Computed values

Q: What does HSE06-D3(BJ)//r²SCAN+rVV10 give for an inhibitor layer of butylsilane (bound by SiH3(nBu) + H* → SiC4H11* + H2) on a-HfO2 slab with 6.7 surface OH per nm² (1.19 nm² cell) (remark: r2SCAN+rVV10 missed its lab check on layers' densities and losses; one patch of a glass that a learned potential made; this layer may not form)?
A: The reaction energy per added molecule from 0 to 0.8 per nm² is -1.64 eV.

Q: What does transition-state theory on optB88-vdW//r²SCAN+rVV10 give for the reaction Mo(PhEt)2 → Mo(PhEt)* + PhEt (Mo(PhEt)2 = bis(ethylbenzene)molybdenum) on OH-covered wurtzite CoO(0001) (5.7 bridging OH/nm²) as a model for the native oxide on Co (1.40 nm² cell, gas at 10 Pa) (remark: not checked against measurements; this method nearly closes the oxide's gap)?
A: The EA (Arrhenius) for volatile product desorption at 250 °C is 0.79 eV and the log10 k in s⁻¹ for the product desorption step at 250 °C is 9.7.

Q: What does rev-vdW-DF2//r²SCAN+rVV10 give for tricarbonyl(trimethylenemethane)ruthenium adsorbed on a full inhibitor layer of aniline (bound by aniline → C6H6N* + ½ H2; 2.7 per nm²) on bare W(110) (1.48 nm² cell) (remark: not checked against measurements)?
A: The adsorption energy for molecular (undissociated) adsorption, negative if favorable is -0.61 eV.

Q: What does transition-state theory on optB88-vdW//r²SCAN+rVV10 give for the reaction SiMe2(nOct)(NMe2) → C12H28NSi* + H* (by C-H scission, on the surface's metal atoms; SiMe2(nOct)(NMe2) = (dimethylamino)dimethyl(octyl)silane) on bare TiN(100) surface (1.78 nm² cell, gas at 10 Pa) (remark: r2SCAN+rVV10 missed its lab check on sticking probabilities; assumes that the H is carried off; crowded by its periodic images; with estimated vibrations)?
A: The log10 of the site-normalised net rate (s⁻¹) at 150 °C, parallel reactions not considered is -6.8, the log10 of the site-normalised net rate (s⁻¹) at 250 °C, parallel reactions not considered is -3.2, the log10 of the site-normalised net rate (s⁻¹) at 350 °C, parallel reactions not considered is -2.9 and the log10 of the site-normalised net rate (s⁻¹) at 450 °C, parallel reactions not considered is -3.1.

Q: What does transition-state theory on rev-vdW-DF2//r²SCAN+rVV10 give for the reaction Ru(chd)(CO)2* + H2 → Ru(chd)(CO)(H2)* + CO on amorphous Al2O3 with 7.2 OH per nm² on which Ru(chd)(CO)3 has adsorbed as Ru(chd)(CO)2* with release of CO (1.11 nm² cell, gas at 10 Pa) (remark: not checked against measurements; one patch of a glass that a learned potential made; the ligand could probably leave far faster unaided; the slab has a lower form)?
A: The log10 of the site-normalised net rate (s⁻¹) at 150 °C, parallel reactions not considered is -16.6, the log10 of the site-normalised net rate (s⁻¹) at 250 °C, parallel reactions not considered is -12.5, the log10 of the site-normalised net rate (s⁻¹) at 350 °C, parallel reactions not considered is -9.6 and the log10 of the site-normalised net rate (s⁻¹) at 450 °C, parallel reactions not considered is -7.5.

Q: What does transition-state theory on ωB97M-V//r²SCAN+rVV10 give for the reaction RuCp2 → Ru(C5H5)* + C5H5* (opening one of the surface's Si-O bonds; RuCp2 = bis(cyclopentadienyl)ruthenium) on amorphous SiO2 with 4.1 × 10¹⁴ F atoms/cm² (1.45 nm² cell, gas at 10 Pa) (remark: r2SCAN+rVV10 missed its lab check on sticking probabilities; one patch of a glass that a learned potential made; the slab has a lower form)?
A: The Arrhenius parameter Ea for the rate constant from the adsorbed state at 250 °C is 3.41 eV, the decadic logarithm of the rate coefficient in s⁻¹ for reaction out of the adsorbed state at 250 °C is -20.2, the log10 of the rate constant of the reverse reaction in s⁻¹ at 250 °C is 11.2 and the lg(rf / s⁻¹) per site, reverse reaction excluded, T = 250 °C is -26.8.

Task: estimate the transition-state theory on rev-vdW-DF2//r²SCAN+rVV10 result for the reaction HfCl4 → HfCl3* + Cl* at a full inhibitor layer of (dimethylamino)trimethylsilane (bound by SiMe3(NMe2) → SiC5H14N* + ½ H2; 2.2 per nm²) on clean (10-10) surface of ruthenium (0.92 nm² cell, gas at 10 Pa) (remark: not checked against measurements; from a constrained structure, not a true saddle; its electronic state is in doubt; r2SCAN+rVV10's magnetism here may be an artefact; the rate leaves out the wait in a deeper state, so may be far too fast; the top may be a constrained point on the way into the layer; with estimated vibrations).
Answer: decadic logarithm of the rate coefficient in s⁻¹ for reaction out of the adsorbed state at 250 °C 8.8

Q: What does transition-state theory on r²SCAN+rVV10 give for the reaction [C5H7O2]* + HfCp2Me2 → Me* + [C5H7O2]Hf(C5H5)2Me* (HfCp2Me2 = bis(cyclopentadienyl)dimethylhafnium) at a full inhibitor layer of acetylacetone (enol) (bound by Hacac → C5H7O2* + ½ H2; 2.7 per nm²) on clean (111) surface of copper (1.48 nm² cell, gas at 10 Pa) (remark: not checked against measurements; from a constrained structure, not a true saddle; the true top may be higher; with estimated vibrations)?
A: The log10 of the prefactor of the reaction from the adsorbed state in s⁻¹ at 250 °C is 12.0.

Task: estimate the transition-state theory on HSE06-D3(BJ)//r²SCAN+rVV10 result for the reaction Si-H* + Hf(NEtMe)4 → Si-Hf(NEtMe)3* + HNEtMe (Hf(NEtMe)4 = tetrakis(ethylmethylamido)hafnium) on Si(100)-(2×1), with one OH and one H on each dimer, and every OH on the same side of the row (1.18 nm² cell, gas at 10 Pa) (remark: r2SCAN+rVV10 missed its lab check on sticking probabilities; crowded by its periodic images; with estimated vibrations).
Answer: log10 of the site-normalised net rate (s⁻¹) at 150 °C, parallel reactions not considered -1.7, log10 of the site-normalised net rate (s⁻¹) at 250 °C, parallel reactions not considered -2.4, log10 of the site-normalised net rate (s⁻¹) at 350 °C, parallel reactions not considered -2.8 and log10 of the site-normalised net rate (s⁻¹) at 450 °C, parallel reactions not considered -3.1